| Crystal | Space group | System | Method | Remark | Result |
|---|---|---|---|---|---|
| cadmium telluride | F$\bar{4}$3m, cubic | O substituting for Te at the (111) coherent twin boundary, rotational twin, charge state 0 | HSE06 on r2SCAN geometries | not checked against measurements | segregation energy at the site closest to the fault plane (negative = bound) -0.018 eV |
| gas-phase reaction [Sr(NH2)2]2 → 2 Sr(NH2)2 | - | - | r2SCAN-D4//PBE0-D3(BJ) | not checked against measurements | dissociation enthalpy (T = 298 K) 277.1 kJ mol⁻¹ |
| H-free amorphous silicon oxycarbide with 9 at.% C (Si$_{42}$C$_{10}$O$_{64}$ model) | - | reaction Si-O + HF → Si-F + H-O of one molecule with one Si-O bond, local environment of one typical 1.63 Å bond before the molecule approaches: 4 O around the attacked Si, 2 Si around the departing O, with a 134° bond angle at the latter | r2SCAN+rVV10 | the glass is a bond-switching model | net Bader charge of the silicon atom under attack 3.26 e; AIM charge on the departing oxygen atom -1.63 e |
| otherwise hydrogen-covered silicon (001)-(2×1) surface | - | reaction SnH4(g) → SnH3* + H* (dissociative adsorption) at the two atoms of one dimer (bare Ge and bare Ge), 2.36 nm² simulation cell | transition-state theory on r2SCAN+rVV10 | this method missed its lab check on barriers | lg(r/s⁻¹) per free surface site, gas → TS, 1 Torr, 600 °C 4.2; lg(r/s⁻¹) per free surface site, gas → TS, 1 Torr, 800 °C 4.0; lg(r/s⁻¹) per free surface site, gas → TS, 1 Torr, 1000 °C 3.8; log10 k$_{ads}$→TS (k in s⁻¹) at 400 °C 11.3; log10 k$_{ads}$→TS (k in s⁻¹) at 600 °C 11.5; log10 k$_{ads}$→TS (k in s⁻¹) at 800 °C 11.6 |
| amorphous indium-zinc oxide (1:1 In:Zn) | - | Zn atom (bonded to 4 O at 1.95 to 2.01 Å), sample 4, generated by quenching, no defect introduced | HSE06 on r2SCAN geometries | such values missed their lab check; a learned potential made the glass | ⁶⁷Zn quadrupolar coupling constant C_Q 25.3 MHz |
| NH3 adsorbed on chlorinated rutile TiO2(110), with 2.6 terminal Cl and 2.6 bridging Cl per nm² | - | coverage 0.87 per nm², intact | RPA@PBEsol//r2SCAN+rVV10 | not checked against measurements; depends on the slab's thickness | ΔE$_{ads}$ (negative means binding) -1.46 eV |
| Cl atom loss from gaseous AlCl2(NSi2H6) to form AlCl(NSi2H6) | - | - | B2GP-PLYP-D3(BJ)//ωB97X-D3(BJ) | not checked against measurements | D_0 4.99 eV |
| the gas-phase dissociative electron attachment e⁻ + Ru(EtCp)(CO) → Ru(EtCp)⁻ + CO | - | - | ωB97M-V//ωB97X-D3(BJ) | not checked against measurements; a ground state's spin is unsure | thermodynamic threshold energy at 0 K 1.84 eV |
| amorphous SiC:H with a hydrogen content of 42 at.% (simulation cell Si$_{40}$C$_{44}$H$_{60}$) | - | reaction Si-Si + HCl → Si-Cl + H-Si of one molecule with one Si-Si bond, single site chosen for a low-energy TS: bond length 2.4 Å, Si under attack bound to 3 C and 1 Si, departing Si bound to 3 C and 1 Si with angles of 96°, 101° and 118° to that bond | r2SCAN+rVV10 | this method missed its lab check on reaction energies; the glass is a bond-switching model; other bonds change too | Gibbs energy of reaction Δ$_r$G (25 °C, all partial pressures 1 bar) 0.16 eV; Gibbs energy of reaction Δ$_r$G (400 °C, all partial pressures 1 bar) 0.74 eV; Gibbs energy of reaction Δ$_r$G (900 °C, all partial pressures 1 bar) 1.48 eV |
| amorphous Ga-Zn oxide (Ga:Zn = 2:1) | - | Ga atom (bonded to 4 O; 3.31 Å from the defect) at an O vacancy holding one H (charge +1; as H on metal; the missing O was bonded to 2 Ga and 1 Zn; nearest metals Ga at 1.8 Å, Zn at 2.2 Å, Ga at 2.8 Å, Ga at 3.1 Å and Ga at 3.3 Å) | HSE06 on r2SCAN geometries | such values missed their lab check; a learned potential made the glass | nuclear quadrupole coupling constant C_Q of ⁷¹Ga -16.5 MHz |
| cassiterite (tin dioxide) | - | Sn-site Ga, charge state -1 | GGA-PBEsol | - | minimum principal value of the onsite force-constant tensor Φ$_{ii}$ of the gallium atom 10.2 eV/Å²; intermediate principal on-site spring constant k$_{mid}$ of gallium 10.4 eV/Å²; Ga self-force constant along the stiffest principal axis 17.2 eV/Å² |
| Si at the Σ9 (221)[1$\bar{1}$0] symmetric tilt boundary in body-centred cubic Mo | - | number of solute atoms per unit GB area = 1.12 nm⁻² | r²SCAN | this method missed its lab check | ΔE$_{seg}$ of the lowest-energy segregation site vs. the most stable bulk Mo site (negative = favourable) -1.44 eV |
| amorphous HfO2 with 6.7 OH per nm² | - | reaction PH3 → PH2* + H* (with the H going to the surface's O), 1.19 nm² cell | rev-vdW-DF2//r2SCAN+rVV10 | r2SCAN+rVV10 missed its lab check on barriers; one patch of a glass that a learned potential made; other bonds change too | activation barrier relative to the adsorbed state 0.86 eV; E$_{TS}$ − E(separated reactants) 0.36 eV |
| gas-phase dissociative ionization e⁻ + BCl2(NEt2) → BCl2⁺ + NEt2 + 2 e⁻ | - | - | B2GP-PLYP-D3(BJ)//ωB97X-D3(BJ) | not checked against measurements | thermodynamic threshold energy at 0 K 12.65 eV |
| hole-induced peroxide defect (self-trapped holes, net charge +2) in amorphous In-Ga-Zn oxide of atomic ratio In:Ga:Zn = 1:1:2 | - | on atoms within a few Å of an O site at the top of the valence band, originally bonded to Zn at 1.93 Å, In at 2.13 Å, Zn at 2.15 Å, In at 2.45 Å, Fermi level at the conduction band minimum, against the perfect film | DD-PBE0 | a learned potential made the glass; not checked against measurements, and a related check on crystals missed; one site in one model; includes a lasting rearrangement of the glass | formation energy in charge state +2 4.90 eV |
| wurtzite gallium nitride | - | interstitial O, overall spin moment 1 μB when the defect charge is -1, 0 μB when it is -2, metastable arrangement when it is -2 | r²SCAN | one charge is never the lowest (negative U); from an extrapolated curve; such barriers missed their lab check, and real ones can be far lower | classical hole trapping barrier from configuration-coordinate potential energy curves, defect charge -2 before capture 0.63 eV |